Computed values

| formula | system | method | remark | transition state (TS) energy with the non-interacting neutral passivated defect and HF gas molecule as the reference [eV] |
|---|---|---|---|---|
| Ga dangling bond back-bonded to three N atoms near the interface of SiO2 on the polar faces of GaN | 0.7 Å into the GaN from interface 1, the Ga face, (0001), of GaN against SiO2, total charge 0, reaction: among the atoms of Ga-H + HF, a step that breaks Ga-H and F-H and forms Ga-F, Ga-H and H-H | HISS | one path at one site in one model; a more direct path may be much lower; an end point may not be fully relaxed; r2SCAN's zero-point terms may not suit the hybrids; not checked against measurements | -0.39 |